First-principles data

With ωB97M-V//ωB97X-D3(BJ), we obtain for dissociative ionization of gaseous TaF3(NH2) by electron impact to give TaF3 + NH2⁺ + 2 e⁻ (remark: not checked against measurements) a thermochemical threshold at 0 K of 14.77 eV.
Calculations on the gas-phase dissociative ionization e⁻ + Si(allyl)Me3 → SiMe3⁺ + allyl + 2 e⁻ with r²SCAN-D4//ωB97X-D3(BJ) (remark: not checked against measurements) yield a thermochemical threshold at 0 K of 9.18 eV.
With r²SCAN-D4//ωB97X-D3(BJ), we obtain for the dissociative (e,2e) reaction of gas-phase MgCl yielding Mg⁺ and atomic Cl (remark: not checked against measurements) a thermochemical threshold at 0 K of 10.91 eV.
Calculations on the gas-phase ion-pair formation e⁻ + NiCl2(C2H4) → NiCl2⁻ + C2H4⁺ + e⁻ with ωB97M-V//ωB97X-D3(BJ) (remark: not checked against measurements) yield a thermochemical threshold at 0 K of 7.87 eV.
Calculations on the gas-phase ion-pair formation e⁻ + GeMe3Br → GeMe2Br⁺ + CH3⁻ + e⁻ with CCSD(T)//ωB97X-D3(BJ) (remark: not checked against measurements) yield a thermochemical threshold at 0 K of 10.26 eV.
Calculations on electron attachment to an isolated NiI(NH2) molecule with dissociation into neutral NiI and the NH2⁻ anion with r²SCAN-D4//ωB97X-D3(BJ) (remark: not checked against measurements) yield a thermochemical threshold at 0 K of 2.69 eV.
Calculations on the gas-phase dissociative electron attachment e⁻ + SbHMe → SbMe + H⁻ with B2GP-PLYP-D3(BJ)//ωB97X-D3(BJ) (remark: not checked against measurements) yield a thermochemical threshold at 0 K of 2.03 eV.
With CCSD(T)//ωB97X-D3(BJ), we obtain for the gas-phase electron-impact dissociative ionization e + BH2(NH3) → BH(NH3)⁺ + H + 2e (remark: not checked against measurements) a thermochemical threshold at 0 K of 10.34 eV.
With B2GP-PLYP-D3(BJ)//ωB97X-D3(BJ), we obtain for the gas-phase dissociative ionization e⁻ + Co(CO)(NO)(CNMe) → Co(NO)(CNMe)⁺ + CO + 2 e⁻ (CNMe: methyl isocyanide) (remark: not checked against measurements; a ground state's spin is unsure) a thermochemical threshold at 0 K of 8.24 eV.
With ωB97M-V//ωB97X-D3(BJ), we obtain for the gas-phase ion-pair formation e⁻ + WF6(PMe3) → WF6⁻ + PMe3⁺ + e⁻ (remark: not checked against measurements) a thermochemical threshold at 0 K of 5.23 eV.
Calculations on the gas-phase DEA channel Mn(CO)3 + e⁻ → Mn(CO)2⁻ + CO with CCSD(T)//ωB97X-D3(BJ) (remark: not checked against measurements; spin-contaminated; a ground state's spin is unsure) yield a thermochemical threshold at 0 K of 0.34 eV.
With r²SCAN-D4//ωB97X-D3(BJ), we obtain for the gas-phase dissociative ionization e⁻ + TaMeCl2 → TaMeCl + Cl⁺ + 2 e⁻ (remark: not checked against measurements; a ground state's spin is unsure) a thermochemical threshold at 0 K of 18.21 eV.
With r²SCAN-D4//ωB97X-D3(BJ), we obtain for the gas-phase dissociative ionization e⁻ + Zr(CH2tBu)Cl3 → Zr(CH2tBu)Cl2 + Cl⁺ + 2 e⁻ (remark: not checked against measurements) a thermochemical threshold at 0 K of 18.16 eV.
With ωB97M-V//ωB97X-D3(BJ), we obtain for the gas-phase dissociative electron attachment e⁻ + AlMe(PH3) → Al(PH3)⁻ + CH3 (remark: not checked against measurements) a thermochemical threshold at 0 K of 2.65 eV.
With PBE0-D3(BJ)//ωB97X-D3(BJ), we obtain for the gas-phase dissociative ionization e⁻ + SiI(NMe2) → SiI⁺ + NMe2 + 2 e⁻ (remark: not checked against measurements) a thermochemical threshold at 0 K of 11.10 eV.
Calculations on LaO⁻ formation by electron attachment to gas-phase LaOBr with loss of a neutral bromine atom with PBE0-D3(BJ)//ωB97X-D3(BJ) (remark: not checked against measurements) yield a thermochemical threshold at 0 K of 3.41 eV.
With r²SCAN-D4//ωB97X-D3(BJ), we obtain for the gas-phase ion-pair formation e⁻ + GeMe2(vinyl) → GeMe(vinyl)⁺ + CH3⁻ + e⁻ (remark: not checked against measurements) a thermochemical threshold at 0 K of 9.84 eV.
With ωB97M-V//ωB97X-D3(BJ), we obtain for the gas-phase ion-pair formation e⁻ + TaCl4(OtBu) → TaCl4⁻ + OtBu⁺ (rearranged) + e⁻ (remark: not checked against measurements; a ground state's spin is unsure) a thermochemical threshold at 0 K of 8.11 eV.
Calculations on the gas-phase dissociative ionization e⁻ + V(OiPr)3 → V(OiPr)2 + OiPr⁺ (rearranged) + 2 e⁻ with B2GP-PLYP-D3(BJ)//ωB97X-D3(BJ) (remark: not checked against measurements) yield a thermochemical threshold at 0 K of 9.14 eV.
Calculations on the gas-phase DEA channel Co(SiH3)(CO)4 + e⁻ → Co(SiH3)(CO)3⁻ + CO with r²SCAN-D4//ωB97X-D3(BJ) (remark: not checked against measurements; the double hybrid and the other functionals disagree) yield a thermochemical threshold at 0 K of -0.61 eV.
Calculations on the gas-phase ion-pair formation e⁻ + SnMeBr2 → SnMeBr⁺ + Br⁻ + e⁻ with PBE0-D3(BJ)//ωB97X-D3(BJ) (remark: not checked against measurements) yield a thermochemical threshold at 0 K of 7.16 eV.
Calculations on the ionizing collision of an electron with a free MoF5(SH) molecule producing MoF4(SH) + F⁺ + 2e with r²SCAN-D4//ωB97X-D3(BJ) (remark: not checked against measurements) yield a thermochemical threshold at 0 K of 20.98 eV.
With ωB97M-V//ωB97X-D3(BJ), we obtain for the gas-phase dissociative ionization e⁻ + Mo(NtBu)(NH2) → Mo(NH2) + NtBu⁺ (rearranged) + 2 e⁻ (remark: not checked against measurements; a structure keeps a stray imaginary mode) a thermochemical threshold at 0 K of 10.55 eV.
With CCSD(T)//ωB97X-D3(BJ), we obtain for the gas-phase dissociative ionization e⁻ + GeCl2(OH)2 → GeCl2(OH)⁺ + OH + 2 e⁻ (remark: not checked against measurements) a thermochemical threshold at 0 K of 12.57 eV.
With ωB97M-V//ωB97X-D3(BJ), we obtain for the gas-phase dissociative ionization e⁻ + ZrCpCl2 → ZrCl2 + Cp⁺ + 2 e⁻ (remark: not checked against measurements) a thermochemical threshold at 0 K of 13.12 eV.
With CCSD(T)//ωB97X-D3(BJ), we obtain for the formation of the SnH3⁺/NCO⁻ ion pair in electron collisions with free SnH3(NCO) molecules (remark: not checked against measurements) a thermochemical threshold at 0 K of 7.98 eV.
With ωB97M-V//ωB97X-D3(BJ), we obtain for the gas-phase electron-impact dissociative ionization e + PH2Cl → PH2⁺ + Cl + 2e (remark: not checked against measurements) a thermochemical threshold at 0 K of 13.06 eV.
Calculations on dissociative ionization of gaseous SiF2(NCO) by electron impact to give SiF2 + NCO⁺ + 2 e⁻ with CCSD(T)//ωB97X-D3(BJ) (remark: not checked against measurements) yield a thermochemical threshold at 0 K of 14.64 eV.
Calculations on the gas-phase dissociative ionization e⁻ + F3NO → NF3⁺ + O + 2 e⁻ with B2GP-PLYP-D3(BJ)//ωB97X-D3(BJ) (remark: not checked against measurements) yield a thermochemical threshold at 0 K of 15.36 eV.
With PBE0-D3(BJ)//ωB97X-D3(BJ), we obtain for the reaction RhH(OAc)2(g) + e⁻ → Rh(OAc)2(g) + H⁻(g) (remark: not checked against measurements) a thermochemical threshold at 0 K of 1.88 eV.
Calculations on the gas-phase dissociative electron attachment e⁻ + InCl(NMe2)2 → In(NMe2)2 + Cl⁻ with B2GP-PLYP-D3(BJ)//ωB97X-D3(BJ) (remark: not checked against measurements) yield a thermochemical threshold at 0 K of 0.47 eV.
With B2GP-PLYP-D3(BJ)//ωB97X-D3(BJ), we obtain for the gas-phase ion-pair formation e⁻ + NHMe → CH2=NH⁺ + H⁻ + e⁻ (parent molecule: methylaminyl radical) (remark: not checked against measurements) a thermochemical threshold at 0 K of 10.61 eV.